First-principles data

HSE gives AgMnInSe3 (P1) (remark: doubtful) a hole mass (harmonic mean over directions) of 0.878 m_e. r²SCAN gives rhombohedral Sr3Zn3BiAs2H3 (R3) a hole mass (harmonic mean over directions) of 0.807 m_e, a highest zone-centre vibration of the computed cell of 1263 cm⁻¹ and an energy of mixing from SrZnBiH and SrZnAsH in the P3m1 structure of 10.07 meV/atom. mBEEF gives AuAlSeS (P2) a hole mass (harmonic mean over directions) of 0.419 m_e. GGA-PBEsol predicts that rhombohedral K3RbBeSb2 (R3m) (remark: doubtful) has a hole mass (harmonic mean over directions) of 1.821 m_e. GGA-PBEsol predicts that rhombohedral SrCaBiSbO6 (R3) (remark: doubtful) has a hole mass (harmonic mean over directions) of 1.564 m_e. TASK predicts that CuAu-ordered AgInSe2 (P-4m2) has a hole mass (harmonic mean over directions) of 0.279 m_e. GGA-PBEsol gives monoclinic Be2Sn2P3Sb (C2) (remark: doubtful: the gap is so narrow that the bands may be inverted) a hole mass (harmonic mean over directions) of 0.162 m_e. r2SCAN+D3(BJ) gives orthorhombic CsMgAgSe2 (Cmme) a hole mass (harmonic mean over directions) of 0.766 m_e. mBEEF predicts that CaSnTe2 (R-3m) has a hole mass (harmonic mean over directions) of 0.272 m_e. MN15-L gives Tl2NaIrF6 (Fm-3m) (remark: doubtful) a hole mass (harmonic mean over directions) of 7.478 m_e. rev-vdW-DF2 gives tetragonal Ba4Cl3FAt4 (I-42m) a hole mass (harmonic mean over directions) of 0.821 m_e. HSE predicts that orthorhombic Rb3KBr4F4 (Amm2) has a hole mass (harmonic mean over directions) of 2.099 m_e, a shear modulus (Hill average) of 6.82 GPa, a Young's modulus (Hill average) of 18.29 GPa, a highest zone-centre vibration of the computed cell of 296.3 cm⁻¹, an energy of mixing from KBrF and RbBrF in the I4/mmm structure of 2.919 meV/atom and a Poisson's ratio (Hill average) of 0.342. r2SCAN+D4 predicts that BaAgIBr2 (C2/m) has a hole mass (harmonic mean over directions) of 0.945 m_e and a highest zone-centre vibration of the computed cell of 148.7 cm⁻¹. r2SCAN+SOC predicts that Ba4SnSiS8 (Pm) (remark: doubtful) has a hole mass (harmonic mean over directions) of 0.640 m_e. r²SCAN gives trigonal CsScMnCl6 (P312) (remark: doubtful) a hole mass (harmonic mean over directions) of 6.304 m_e. rVV10 predicts that orthorhombic La4Te3SeCl4 (Fmm2) has a hole mass (harmonic mean over directions) of 0.470 m_e and a highest zone-centre vibration of the computed cell of 206.2 cm⁻¹. r2SCAN+rVV10 predicts that Ba4SiGeO4Se4 (Pm) (remark: doubtful) has a hole mass (harmonic mean over directions) of 0.877 m_e. mBEEF predicts that rhombohedral CaBi2S4 (R-3m) has a hole mass (harmonic mean over directions) of 0.860 m_e. GGA-PBEsol gives triclinic RbCdIrBr5Cl (P1) (remark: doubtful) a hole mass (harmonic mean over directions) of 2.260 m_e. r2SCAN+D3(BJ) gives orthorhombic SrCaZnTe3 (Cmcm) a hole mass (harmonic mean over directions) of 0.404 m_e and a highest zone-centre vibration of the computed cell of 206.2 cm⁻¹. GGA-PBEsol predicts that monoclinic Mg2SiGeO6 (C2/m) (remark: doubtful: two programs disagree under PBEsol) has a hole mass (harmonic mean over directions) of 2.019 m_e. r²SCAN predicts that rhombohedral Cu3VSe3Te (R3m) has a hole mass (harmonic mean over directions) of 0.520 m_e. vdW-DF3-opt1 predicts that Cu2CdGeS4 (I-42m) (remark: doubtful: the gap is so narrow that the bands may be inverted) has a hole mass (harmonic mean over directions) of 0.172 m_e. optPBE-vdW predicts that orthorhombic MgCdZnSe3 (Imm2) has a hole mass (harmonic mean over directions) of 0.311 m_e. SG4 gives tetragonal CdHfN2 (I4_1/amd) a hole mass (harmonic mean over directions) of 0.582 m_e, a shear modulus (Hill average) of 93.87 GPa, a Young's modulus (Hill average) of 242.3 GPa, an elastic constant C11 of 364.4 GPa and an elastic constant C12 of 169.5 GPa. GGA-PBEsol gives tetragonal GaAlPSb (P-4m2) a hole mass (harmonic mean over directions) of 0.150 m_e, a shear modulus (Hill average) of 37.37 GPa, a Young's modulus (Hill average) of 94.38 GPa, an elastic constant C11 of 124.7 GPa and an elastic constant C12 of 25.52 GPa. GGA-PBEsol gives rhombohedral Ge5SSe3Te (R3m) a hole mass (harmonic mean over directions) of 0.204 m_e, a shear modulus (Hill average) of 32.47 GPa, a Young's modulus (Hill average) of 79.67 GPa, an elastic constant C11 of 116.5 GPa and an elastic constant C12 of 26.14 GPa. r²SCAN predicts that tetragonal Na2Mg2AsSb (P4mm) has a hole mass (harmonic mean over directions) of 0.465 m_e. r2SCAN+SOC gives orthorhombic In3Ga3PAs5 (Pmm2) a hole mass (harmonic mean over directions) of 0.068 m_e. LDA predicts that monoclinic AuSbO2 (P2_1/m) has a hole mass (harmonic mean over directions) of 1.117 m_e and a highest zone-centre vibration of the computed cell of 615.2 cm⁻¹. HSE predicts that rhombohedral SrZn2TeO6 (R-3) (remark: doubtful) has a hole mass (harmonic mean over directions) of 2.494 m_e. vdW-DF-cx gives orthorhombic In2Al3As3Sb2 (Imm2) a hole mass (harmonic mean over directions) of 0.114 m_e.